Computed values

tetragonal RuAl$_{3}$ (P4$_{2}$/mnm, No. 136) by HSE06 hybrid DFT → density 4.413 g/cm³, mean distance to the nearest neighbour 2.436 Å, lattice constant a 6.464 Å, lattice constant c 6.556 Å, mean distance from Ru to its 9 nearest neighbours 2.534 Å
Hf5S2Se6Te2 (P3m1), P substituting for Te (site 1 of 2), 1 in 6 by r²SCAN+D3(BJ) → lattice constant a 3.749 Å, lattice constant c 31.33 Å, mean distance from the doped site to its 3 nearest neighbours 2.559 Å, change in volume per atom -0.979 %
(110)-oriented monoclinic Sc$_{2}$CrF$_{8}$ surface (C2/m, No. 12), 10.2 Å thick by N12 → magnetic moment 0.4 μB per atom
tetragonal Ag$_{9}$Al$_{2}$Sn (P4/mmm, No. 123), Ni-for-Al substitution, substituted fraction x = 1/4 by DFT (PBEsol) → lattice constant a 4.121 Å, lattice constant c 11.78 Å, mean distance from the doped site to its 12 nearest neighbours 2.817 Å, change in volume per atom -1.230 %
orthorhombic Nb$_{12}$Ta$_{3}$Mo (Amm2, No. 38) by PET-OMAD-S (machine-learned potential) → volume 17 Å³ per atom
trigonal HfSnS$_{4}$ (P$\bar{3}$m1, No. 164), neutral Hf vacancy defect, calculated in a cell of 36 atoms by rev-vdW-DF2 → theoretical widest gap near the Fermi level 0.779 eV, theoretical gap between filled and empty levels 0.779 eV
(100)-oriented tetragonal KNa$_{2}$CrO$_{4}$ surface (I$\bar{4}$2m, No. 121), 11.5 Å thick by r²SCAN+rVV10 → electron affinity 3.8 eV
cubic Ti$_{6}$PdAu (Pm$\bar{3}$, No. 200) by OFR2 → density of states within about 0.4 eV of the Fermi level 1.210 states/eV per atom
(110)-oriented tetragonal TiTaMo$_{2}$ surface (P4mm, No. 99), 11.1 Å thick by HSE06 hybrid DFT → theoretical band gap 0.0 eV
cotunnite-type zirconium oxide by DFT (PBEsol) → median energy of the optical transitions 7.779 eV
KClF6 (R-3) by DFT (PBEsol) → volume 15 Å³ per atom
(010)-oriented monoclinic PbCuF$_{4}$ surface (C2/m, No. 12), 8.6 Å thick by r2SCAN meta-GGA → magnetic moment 0.2 μB per atom
Rh2MoWO10 (Pmm2) by HSE06 hybrid DFT (remark: doubtful: it includes the strain energy of another functional's geometry) → formation energy -1.3 eV per atom
Y3Cu2 (Cmmm), (110) surface, 4.2 Å film by DFT (PBEsol) → surface energy 1.3 J/m²
monoclinic La$_{6}$GeSe$_{5}$ (C2/m, No. 12) by HISS → density of states within about 0.4 eV of the Fermi level 0.386 states/eV per atom
orthorhombic BaTa$_{6}$O$_{16}$ (Amm2, No. 38), Se-for-O substitution (site 4 of 10), substituted fraction x = 1/32 by HSE06 hybrid DFT → lattice constant a 3.898 Å, lattice constant b 10.55 Å, lattice constant c 15.22 Å, mean distance from the doped site to its 2 nearest neighbours 2.461 Å, change in volume per atom 4.108 %
(11$\bar{2}$0)-oriented trigonal KNaPH surface (P3m1, No. 156), 7.4 Å thick by HSE06 hybrid DFT → distance between the film's outermost nuclei 6.319 Å, shortest distance between two atoms 1.434 Å
(100)-oriented tetragonal CaNiO$_{3}$ surface (I4/mcm, No. 140), 5.0 Å thick by HSE06 hybrid DFT → largest spin moment on one atom 0.689 μB
(100)-oriented orthorhombic AgInBi surface (Immm, No. 71), 6.2 Å thick by HSE06 hybrid DFT → work function 3.8 eV
TaWNb2Si4P4 (I4mm) by PET-MAD-S 1.6 (machine-learned potential) → shear modulus (Hill average) 92.53 GPa, Young's modulus (Hill average) 234.2 GPa, highest zone-centre vibration of the computed cell 518.6 cm⁻¹, energy of mixing from TaNbSi2P2 and WNbSi2P2 in the P4mm structure -1.416 meV/atom, Poisson's ratio (Hill average) 0.266, longitudinal speed of sound in a polycrystal 6.298 km/s
(001)-oriented monoclinic Nb$_{2}$V$_{2}$C$_{3}$ surface (C2/m, No. 12), 14.9 Å thick by DFT (PBEsol) → work function 3.8 eV
Gadox (Gd$_{2}$O$_{2}$S), (10$\bar{1}$1) surface, 11.8 Å thick by r2SCAN meta-GGA → surface energy 1.7 J/m²
orthorhombic Y$_{4}$Au$_{3}$Al (Pmm2, No. 25), neutral Al vacancy defect, 32-atom supercell, elemental reference states by DFT (PBEsol) → formation energy 1.3 eV
quartz (silicon dioxide) (P3$_{2}$21, No. 154), Na-for-Si substitution, 5.56% Na-doped by r2SCAN meta-GGA (remark: doubtful: the cell's symmetry or starting geometry may have kept it from a lower structure) → lattice constant a 4.946 Å, lattice constant c 5.512 Å, mean distance from the doped site to its 4 nearest neighbours 2.123 Å, change in volume per atom 3.514 %
(010)-oriented orthorhombic Lu$_{3}$Ru$_{2}$Ge$_{3}$ surface (Cmcm, No. 63), 10.5 Å thick by PET-OMAD-S (machine-learned potential) → surface energy 1.1 J/m²
monoclinic Co$_{2}$PdSe$_{4}$ (C2/m, No. 12) by DFT (PBEsol) → volume 17 Å³ per atom
Ca2Al2O5 (Ima2), Pd substituting for Ca, 1 in 8 by DD-r²SCANH → theoretical widest gap near the Fermi level 4.812 eV, theoretical gap between filled and empty levels 4.812 eV, net spin moment of the cell 2 μB, largest spin moment on one atom 1.454 μB
cubic Ba$_{3}$RaF$_{8}$ (Pm$\bar{3}$m, No. 221) by PET-MAD-S 1.6 (machine-learned potential) → bulk modulus 59 GPa
triclinic Ga$_{4}$Al$_{2}$PSb$_{2}$As$_{3}$ (P1, No. 1) by HSE06 hybrid DFT → density 4.731 g/cm³, mean distance to the nearest neighbour 2.456 Å, lattice constant a 7.075 Å, lattice constant b 7.079 Å, lattice constant c 7.863 Å, mean distance from As to its 4 nearest neighbours 2.473 Å
(001)-oriented orthorhombic CuNiSbS$_{3}$ surface (P2$_{1}$2$_{1}$2$_{1}$, No. 19), 12.1 Å thick by r2SCAN meta-GGA → ionization energy 5.1 eV
tetragonal CaAuAl (P4/nmm, No. 129) by HSE06 hybrid DFT → density of states within about 0.4 eV of the Fermi level 0.366 states/eV per atom
orthorhombic Ba$_{3}$PAs (Cmmm, No. 65), Ge-for-As substitution (4-fold site), substituted fraction x = 1/6 by r²SCAN+D3(BJ)-ATM → net spin moment of the cell 1 μB, largest spin moment on one atom 0.531 μB